ordered Ba0.5Ca0.5Rh3Ge2 [P6/mmm] was studied in DFT (PBEsol) (remark: doubtful), where its DOS within ~0.4 eV of E_F equals 0.430 states/eV per atom.
Within r2SCAN+SOC, a neutral vacancy on the Pd sublattice (site 2 of 2) in Pd3Ti [I4/mmm] (supercell of 32 atoms) is found to have a DOS within ~0.4 eV of E_F of 0.584 states/eV per atom.
Within DFT (PBEsol), a neutral As antisite on the Ta site in TaBa2As3 [Cmcm] (supercell of 24 atoms) is found to have a DOS within ~0.4 eV of E_F of 0.281 states/eV per atom.
Mo substituting for W (next to 8 Nb) in TaNb3W4 [Pmmm] (6.25% Mo) was studied in r2SCAN+SOC, where its DOS within ~0.4 eV of E_F equals 0.735 states/eV per atom.